Computed values

[r2SCAN+D3(BJ)-ATM] Mo2S3Se in P3m1, neutral S-on-Mo antisite (next to 6 S), 24-atom cell (remark: doubtful: the moment doesn't fit the electron count, so bands are partly filled on this k-mesh): M_tot per cell = 1.125 Bohr magnetons, highest spin moment of any atom = 0.169 Bohr magnetons
[DFT (LDA)] aluminium trichloride, selenium-for-chlorine substitution (Se_Cl) in a sheet, doped with 16.7% selenium, biaxially strained in-plane by +1%: M_tot per cell = 1 Bohr magnetons, highest spin moment of any atom = 0.372 Bohr magnetons
[DFT-PBE] GaAl2P2As in P1, neutral P vacancy (site 2 of 4), 24-atom cell (remark: doubtful: the moment doesn't fit the electron count, so bands are partly filled on this k-mesh): M_tot per cell = 0.664 Bohr magnetons, highest spin moment of any atom = 0.066 Bohr magnetons
[LAK] HfSn3O8 in #12, nitrogen-for-oxygen substitution (N_O) (site 3 of 3), with 12.5% nitrogen: M_tot per cell = 1 Bohr magnetons, highest spin moment of any atom = 0.653 Bohr magnetons
[DFT-r2SCAN] barium dioxide in #62, fluorine-for-oxygen substitution (F_O) (site 2 of 2), on 1 of 16 sublattice sites: M_tot per cell = 1 Bohr magnetons, highest spin moment of any atom = 0.282 Bohr magnetons
[DFT-PBE] TiSiC2 in #186, phosphorus-for-carbon substitution (P_C) (next to 1 Si and 3 Ti), on 1 of 16 sublattice sites (remark: doubtful): M_tot per cell = 0.250 Bohr magnetons, highest spin moment of any atom = 0.025 Bohr magnetons
[r2SCAN+rVV10] Ba2MnO3 in #15, neutral interstitial oxygen (O_i), calculated in a cell of 24 atoms (remark: not the ground state): M_tot per cell = 18 Bohr magnetons, highest spin moment of any atom = 3.803 Bohr magnetons
[rVV10] ordered W0.75Mo0.25S2 in #187, scandium-for-molybdenum substitution (Sc_Mo), on 1 of 4 sublattice sites (remark: doubtful: the moment doesn't fit the electron count, so bands are partly filled on this k-mesh): M_tot per cell = 1.128 Bohr magnetons, highest spin moment of any atom = 0.179 Bohr magnetons
[mBJ] Ti5SiN8 in #82, gallium-for-titanium substitution (Ga_Ti) (site 1 of 2), on 1 of 10 sublattice sites: M_tot per cell = 1 Bohr magnetons, highest spin moment of any atom = 0.100 Bohr magnetons
[DFT-r2SCAN] kyanite (Al2SiO5), lead-for-aluminum substitution (Pb_Al) (site 3 of 4), on 1 of 8 sublattice sites: M_tot per cell = 0.945 Bohr magnetons, highest spin moment of any atom = 0.298 Bohr magnetons
[DFT-PBEsol] CdZn5O6 in #156, nickel-for-zinc substitution (Ni_Zn) (site 1 of 5), on 1 of 15 sublattice sites (remark: doubtful: the moment doesn't fit the electron count, so bands are partly filled on this k-mesh): M_tot per cell = 2.231 Bohr magnetons, highest spin moment of any atom = 1.660 Bohr magnetons
[DFT-PBEsol] K4HgP2 in #166, barium-for-potassium substitution (Ba_K) (9-fold site), biaxial ε_∥ = +0.8% on (0001), 25% Ba (remark: doubtful: the moment doesn't fit the electron count, so bands are partly filled on this k-mesh): M_tot per cell = 0.760 Bohr magnetons, highest spin moment of any atom = 0.041 Bohr magnetons
[DFT-PBEsol] ordered In0.5GaAl0.5O3 in #146, neutral gallium vacancy (V_Ga) (site 1 of 2), calculated in a cell of 40 atoms: M_tot per cell = 3 Bohr magnetons, highest spin moment of any atom = 0.291 Bohr magnetons
[DFT-PBEsol] ordered Cd0.25Hg0.25Zn0.5S in #160, neutral cadmium vacancy (V_Cd), calculated in a cell of 32 atoms (remark: doubtful: the moment doesn't fit the electron count, so bands are partly filled on this k-mesh): M_tot per cell = 0.671 Bohr magnetons, highest spin moment of any atom = 0.086 Bohr magnetons
[DFT-PBE] ordered WS0.5Se1.5 in #156, neutral selenium antisite on the tungsten site (Se_W) (next to 6 Se), calculated in a cell of 24 atoms: M_tot per cell = 0.000 Bohr magnetons, highest spin moment of any atom = 0.000 Bohr magnetons
[DFT-r2SCAN] ScSi2NbO8 in #119, gallium-for-silicon substitution (Ga_Si) (site 1 of 2), on 1 of 6 sublattice sites (remark: doubtful: the moment doesn't fit the electron count, so bands are partly filled on this k-mesh): M_tot per cell = 0.777 Bohr magnetons, highest spin moment of any atom = 0.058 Bohr magnetons
[DFT-PBE] Ba2ZrSnO6 in #123, scandium-for-zirconium substitution (Sc_Zr), on 1 of 4 sublattice sites (remark: doubtful): M_tot per cell = 0.433 Bohr magnetons, highest spin moment of any atom = 0.027 Bohr magnetons
[DFT-PBE] InSi2TaO8 in I-4m2, neutral Si vacancy (site 2 of 2), 36-atom cell: M_tot per cell = 4.001 Bohr magnetons, highest spin moment of any atom = 0.630 Bohr magnetons
[rev-vdW-DF2] boron nitride in #187, carbon-for-nitrogen substitution (C_N) (site 2 of 2), with 12.5% carbon: M_tot per cell = 0.998 Bohr magnetons, highest spin moment of any atom = 0.273 Bohr magnetons
[HSE06+D4] gamma-gallium monoselenide in #160, neutral gallium antisite on the selenium site (Ga_Se) (site 1 of 2), biaxially strained by +2% in the (0001) plane, cell of 28 atoms: M_tot per cell = 1 Bohr magnetons, highest spin moment of any atom = 0.101 Bohr magnetons
[DFT-r2SCAN] ordered Si0.5Ge0.5C in #115, boron-for-carbon substitution (B_C) (next to 4 Si), on 1 of 16 sublattice sites (remark: doubtful): M_tot per cell = 0.258 Bohr magnetons, highest spin moment of any atom = 0.065 Bohr magnetons
[DFT-PBE] rock-salt CsCl in Fm-3m, Se substituting for Cl, 1 in 16: M_tot per cell = 1 Bohr magnetons
[DFT-PBEsol] rutile germanium(IV) oxide, boron-for-germanium substitution (B_Ge), on 1 of 8 sublattice sites (remark: doubtful: the moment doesn't fit the electron count, so bands are partly filled on this k-mesh): M_tot per cell = 0.648 Bohr magnetons, highest spin moment of any atom = 0.140 Bohr magnetons
[DFT-PBE] ilmenite-type MnNiO3, neutral interstitial oxygen (O_i), calculated in a cell of 40 atoms: M_tot per cell = 8 Bohr magnetons, highest spin moment of any atom = 2.246 Bohr magnetons
[DFT-PBEsol] ordered Zn0.5Cd0.5Se0.75Te0.25 in #156, neutral cadmium vacancy (V_Cd) (next to 4 Se), calculated in a cell of 32 atoms (remark: doubtful): M_tot per cell = 0.332 Bohr magnetons, highest spin moment of any atom = 0.042 Bohr magnetons
[DFT-PBE] Ba3SrNb2O9 in #164, molybdenum-for-niobium substitution (Mo_Nb), on 1 of 4 sublattice sites: M_tot per cell = 0.999 Bohr magnetons, highest spin moment of any atom = 0.687 Bohr magnetons
[WC] ordered Sn0.2Si0.8C in #82, neutral silicon vacancy (V_Si), calculated in a cell of 30 atoms: M_tot per cell = 2 Bohr magnetons, highest spin moment of any atom = 0.464 Bohr magnetons
[DFT (LDA)] ordered W0.25Mo0.75S2 in #25, neutral molybdenum vacancy (V_Mo) (site 2 of 3), calculated in a cell of 24 atoms (remark: doubtful: the moment doesn't fit the electron count, so bands are partly filled on this k-mesh): M_tot per cell = 1.685 Bohr magnetons, highest spin moment of any atom = 0.238 Bohr magnetons
[RPBE] YScAl4N6 in #8, neutral aluminum vacancy (V_Al) (site 2 of 2), calculated in a cell of 36 atoms: M_tot per cell = 3 Bohr magnetons, highest spin moment of any atom = 0.453 Bohr magnetons
[DFT-PBEsol] Na5ReO6 in #12, magnesium-for-sodium substitution (Mg_Na) (site 1 of 3), with 20% magnesium (remark: doubtful): M_tot per cell = 0.003 Bohr magnetons, highest spin moment of any atom = 0.003 Bohr magnetons
[PBE+D3(BJ)] silicon(IV) oxide in #5, antimony-for-silicon substitution (Sb_Si) (site 3 of 3), on 1 of 8 sublattice sites: M_tot per cell = 1 Bohr magnetons, highest spin moment of any atom = 0.330 Bohr magnetons
[DFT-PBE] CuPt-ordered Ga0.5Al0.5As in #160, neutral interstitial arsenic (As_i), calculated in a cell of 28 atoms (remark: doubtful: the moment doesn't fit the electron count, so bands are partly filled on this k-mesh): M_tot per cell = 0.895 Bohr magnetons, highest spin moment of any atom = 0.111 Bohr magnetons